Computed values

According to PBEsol, rhombohedral Ir4NiSi2 in R-3m ((0001) biaxial strain, ε∥ = +4.5%, ε⊥ = 0) has a DOS within ~0.2 eV of EF of 0.666 states/eV per atom, an energy relative to the unstrained structure of 97.14 meV atom⁻¹ and an average in-plane stress (tensile positive) of 22.71 GPa.
At the TASK level, hexagonal Ti in P6/mmm shows a DOS within ~0.2 eV of EF of 0.703 states/eV per atom and a ⟨vF⟩ of 2.381 10⁵ m/s.
At the MACE-MPA-0 (machine-learned potential) level, rhombohedral In2NV2 in R-3m (remark: doubtful: the cell is unstable against strain in DFT) shows a bulk modulus B0 of 94 GPa.
According to mBEEF, tetragonal Ba2BeN2 in I4/mmm ([100] axis strained uniaxially by -0.75%) has a volume per atom of 20.4 A^3/atom.
At the PET-OMat-S (machine-learned potential) level, cubic CoNbPb in F-43m shows a formation energy of 0.05 eV/atom.
According to MACE-MPA-0 (machine-learned potential), orthorhombic CaNbO3 in Imma has a formation energy of -2.89 eV/atom.
According to HSE12s, rhombohedral Mo2O3 in R-3c ([11-20] axis strained uniaxially by +1.5%) has a volume per atom of 10.2 A^3/atom.
At the HSE06 level, tetragonal BeN2Pb in I-42d (at the lattice parameters of BeGeN2) shows a calculated direct band gap of 1.616 eV.
According to PBEsol, Ti6AlInN2 in Fm-3m has a volume per atom of 14.0 A^3/atom.
According to HSE06, monoclinic Cd2MgO7Zn4 in Cm ((001) plane strained biaxially by +0.5%) has a lattice parameter a of 10.38 Å, a cell parameter along the b axis of 3.103 Å, a unit-cell parameter c of 9.374 Å, a mass density of 6.885 g/cm³, a nearest-neighbor distance averaged over all atoms of 2.124 Å and a shortest O nearest-neighbour distance of 2.075 Å.
According to PBEsol, trigonal Ge3Pb2Sn7 in P3m1 has a volume per atom of 32.8 A^3/atom.
At the MACE-MPA-0 (machine-learned potential) level, orthorhombic GaIn3PSb3 in Amm2 shows a G_VRH of 19.06 GPa, a polycrystalline Young's modulus (Hill) of 50.00 GPa, a Poisson's ratio (Voigt–Reuss–Hill average) of 0.312, an empirical Vickers hardness estimate of 2.878 GPa, a longitudinal wave speed cL in a polycrystal of 3.656 km s⁻¹ and a transverse elastic wave velocity in the polycrystal of 1.912 km s⁻¹.
At the r²SCAN level, tetragonal HfRu2Si2 in I4/mmm shows a ρλ along the c-axis of 10.07 10⁻¹⁶ Ω m².
According to r²SCAN, rhombohedral CdPbSSe in R3m has a formation energy of -0.68 eV/atom.
At the HSE06 level, tetragonal AlGaN2 in P-4m2 (under 10 GPa) shows a calculated direct band gap of 4.420 eV.
At the PBEsol level, HgZn2CdSSe3 in Cm shows a longitudinal wave speed cL in a polycrystal of 3.816 km s⁻¹, a transverse elastic wave velocity in the polycrystal of 1.875 km s⁻¹ and a ΘD (elastic) of 216.3 K.
According to LDA, MgSiO3 in R3c has a calculated band gap Eg of 5.87 eV. Measurements on MgSiO3 (enstatite, Pbca) find a band gap of 8.8 eV (300 K, normal-incidence specular reflectance).
At the r²SCAN level, tetragonal N3YZr2 in I4/mmm shows a calculated band gap Eg of 0.00 eV.
According to vdW-DF-cx, alpha-GeSe ((001) plane strained biaxially by -1.5%) has an energy relative to the unstrained structure of 1.355 meV atom⁻¹ and an average in-plane stress (tensile positive) of -0.768 GPa.
According to PBEsol, tetragonal Cu2ScY in P4/mmm has a wavenumber of the lowest-lying optical phonon at the Brillouin zone centre (negative if imaginary) of 101.2 1/cm, an ab-plane electron-phonon resistivity at 300 K of 20.98 μΩ cm, a phonon-limited electrical resistivity ρc at 300 K of 26.89 μΩ cm, an e-ph coupling constant of 0.402 and an electron mean free path λ (300 K) of 5.258 nm.
According to r²SCAN, tetragonal AgIrTi4 in P4/mmm (under 8 GPa) (remark: without LO-TO splitting) has an ω_max(Γ) of 365 1/cm.
At the PET-OMat-S (machine-learned potential) level, Ca2RhNiZn in Imm2 (at 6 GPa) (remark: without LO-TO splitting) shows an ω_max(Γ) of 243 1/cm.
According to LAK, tetragonal Ni5SbTi in P4/mmm has a calculated band gap Eg of 0.00 eV.
According to PBEsol, Ni2In-type CoGeMn (remark: without LO-TO splitting) has an ω_max(Γ) of 301 1/cm.